Computed values

We ran PET-OMat-S (machine-learned potential) on InCd2LiSe4 in I-42m (-3% biaxial strain in the (001) plane) and found that its ΔE vs. the undeformed cell is 6.614 meV per atom and its mean in-plane stress (negative in compression) is -1.262 GPa.
We ran rigid-ion Morse (force field) on ordered Mg0.5Zn0.5O in Cm (-1.6% biaxial strain in the (001) plane) and found that its ΔE vs. the undeformed cell is 3.004 meV per atom and its mean in-plane stress (negative in compression) is -2.557 GPa.
We ran EAM (force field) on Cu3Co3Fe2 in P-4m2 (-1% uniaxial strain along [110]) and found that its ΔE vs. the undeformed cell is 0.502 meV per atom and its stress along the uniaxial loading direction (positive for tension) is -1.407 GPa.
When silicon-III (+3.6% uniaxial strain along [001], other dimensions held) is calculated with HSE, the ΔE vs. the undeformed cell is 13.90 meV per atom and the stress along the uniaxial loading direction (positive for tension) is 6.792 GPa.
We ran EAM (force field) on W3Ti2Ta3 in Immm (+1.6% uniaxial strain along [001], other dimensions held) and found that its ΔE vs. the undeformed cell is 4.115 meV per atom and its stress along the uniaxial loading direction (positive for tension) is 4.761 GPa.
We ran r2SCAN+D3(BJ) on Sn2ZrHf2Se10 in P-3m1 (-1% biaxial strain in the (0001) plane) and found that its ΔE vs. the undeformed cell is 2.431 meV per atom and its mean in-plane stress (negative in compression) is -1.479 GPa.
When ordered Hg0.5Zn0.5S0.75Te0.25 in R3m (+1% biaxial strain in the (11-20) plane) is calculated with r²SCAN, the ΔE vs. the undeformed cell is 1.210 meV per atom and the mean in-plane stress (negative in compression) is 0.890 GPa.
We ran PET-MAD-S 1.6 (machine-learned potential) on rhombohedral BaBiO3 in R-3 (+2.4% shear strain between [0001] and [11-20]) and found that its ΔE vs. the undeformed cell is 0.954 meV per atom and its shear component of the stress tensor is 0.915 GPa.
We ran MACE-MPA-0 (machine-learned potential) on GaIn5P4Sb2 in Pmm2 (-0.8% biaxial strain in the (010) plane) and found that its ΔE vs. the undeformed cell is 1.101 meV per atom and its mean in-plane stress (negative in compression) is -0.777 GPa.
We ran rVV10 on tetragonal rutile tin dioxide (+1.6% uniaxial strain along [110], other dimensions held) and found that its ΔE vs. the undeformed cell is 3.371 meV per atom and its stress along the uniaxial loading direction (positive for tension) is 5.442 GPa.
When ZnS in P3m1 (+2% biaxial strain in the (10-10) plane) is calculated with Stillinger-Weber (force field), the ΔE vs. the undeformed cell is 4.442 meV per atom and the mean in-plane stress (negative in compression) is 1.796 GPa.
We ran rev-vdW-DF2 on ordered MoS0.75Se0.25Te in P3m1 (+1.5% biaxial strain in the (0001) plane) and found that its ΔE vs. the undeformed cell is 5.665 meV per atom and its mean in-plane stress (negative in compression) is 2.809 GPa.
We ran MACE-MPA-0 (machine-learned potential) on ZrGeSiN4 in Imma (-0.5% biaxial strain in the (001) plane) and found that its ΔE vs. the undeformed cell is 0.548 meV per atom and its mean in-plane stress (negative in compression) is -1.570 GPa.
When C10H7N3 in P-1 (+1.2% biaxial strain in the (010) plane) is calculated with r2SCAN+D3(BJ), the ΔE vs. the undeformed cell is 0.202 meV per atom and the mean in-plane stress (negative in compression) is 0.305 GPa.
When tetragonal strontium stannate in I4/mcm (+3% biaxial strain in the (001) plane, other dimensions held) is calculated with r²SCAN, the ΔE vs. the undeformed cell is 23.96 meV per atom and the mean in-plane stress (negative in compression) is 9.317 GPa.
We ran r2SCAN+D3(BJ) on TeP2O6F2 in P-3 (+1% biaxial strain in the (0001) plane) and found that its ΔE vs. the undeformed cell is 0.173 meV per atom and its mean in-plane stress (negative in compression) is 0.451 GPa.
We ran HSE on lanthanum arsenate (LaAsO4) in I41/amd (-3% biaxial strain in the (001) plane) (remark: doubtful: two programs disagree under PBEsol) and found that its ΔE vs. the undeformed cell is 16.98 meV per atom.
We ran PET-OMat-S (machine-learned potential) on Pb4STe3 in P4/mmm (+1% uniaxial strain along [001]) and found that its ΔE vs. the undeformed cell is 0.919 meV per atom and its stress along the uniaxial loading direction (positive for tension) is 0.861 GPa.
We ran MS-B86bl on TaAs2 in C2/m (+1% biaxial strain in the (001) plane) and found that its ΔE vs. the undeformed cell is 3.305 meV per atom and its mean in-plane stress (negative in compression) is 2.987 GPa.
We ran PET-OMAD-S (machine-learned potential) on HgCdAgBSe4 in I-4 (+1% uniaxial strain along [100]) and found that its ΔE vs. the undeformed cell is 0.276 meV per atom and its stress along the uniaxial loading direction (positive for tension) is 0.385 GPa.
When tetragonal barium tungstate (+2% biaxial strain in the (100) plane, other dimensions held) is calculated with SevenNet-0 (machine-learned potential), the ΔE vs. the undeformed cell is 4.918 meV per atom and the mean in-plane stress (negative in compression) is 2.153 GPa.
We ran PET-MAD-S 1.6 (machine-learned potential) on tetragonal Nb5Ge3 (-0.5% biaxial strain in the (100) plane) and found that its ΔE vs. the undeformed cell is 0.940 meV per atom and its mean in-plane stress (negative in compression) is -1.775 GPa.
We ran r²SCAN on Sc3InAl2N6 in Amm2 (-1.2% uniaxial strain along [010]) and found that its ΔE vs. the undeformed cell is 1.518 meV per atom and its stress along the uniaxial loading direction (positive for tension) is -3.659 GPa.
When AlIn2P2As in P3m1 (-0.8% biaxial strain in the (0001) plane) is calculated with GFN1-xTB (tight binding), the ΔE vs. the undeformed cell is 1.104 meV per atom and the mean in-plane stress (negative in compression) is -0.898 GPa.
When Ni2TiSi6 in Immm (-2% biaxial strain in the (010) plane) is calculated with MACE-MPA-0 (machine-learned potential), the ΔE vs. the undeformed cell is 4.536 meV per atom and the mean in-plane stress (negative in compression) is -2.625 GPa.
We ran MACE-MPA-0 (machine-learned potential) on GaPd6Ba2As in R-3m (-0.5% uniaxial strain along [0001]) and found that its ΔE vs. the undeformed cell is 0.070 meV per atom and its stress along the uniaxial loading direction (positive for tension) is -0.199 GPa.
When ordered Ba0.5Sr0.5Nb2O6 in P2/m (-1.2% biaxial strain in the (100) plane) is calculated with r²SCAN, the ΔE vs. the undeformed cell is 2.389 meV per atom and the mean in-plane stress (negative in compression) is -2.160 GPa.
When zinc-blende beryllium telluride (+4.5% shear strain between [110] and [001]) is calculated with r²SCAN, the ΔE vs. the undeformed cell is 7.484 meV per atom and the shear component of the stress tensor is 2.354 GPa.
We ran PET-MAD-S 1.6 (machine-learned potential) on Ni5CoS8 in F-43m (+2.4% uniaxial strain along [110], other dimensions held) and found that its ΔE vs. the undeformed cell is 5.175 meV per atom and its stress along the uniaxial loading direction (positive for tension) is 4.601 GPa.
When Al2Li3La in P6/mmm (+0.5% uniaxial strain along [11-20]) is calculated with GGA-PBEsol, the ΔE vs. the undeformed cell is -0.317 meV per atom and the stress along the uniaxial loading direction (positive for tension) is -0.892 GPa.
We ran PET-OMat-S+D3(BJ) (machine-learned potential) on TeAsI in P21/m (-1.2% biaxial strain in the (100) plane) and found that its ΔE vs. the undeformed cell is 1.651 meV per atom and its mean in-plane stress (negative in compression) is -0.696 GPa.
We ran PET-OMat-S (machine-learned potential) on Ag2CuInS4 in I-42m (+1.6% biaxial strain in the (001) plane, other dimensions held) and found that its ΔE vs. the undeformed cell is 4.273 meV per atom and its mean in-plane stress (negative in compression) is 1.834 GPa.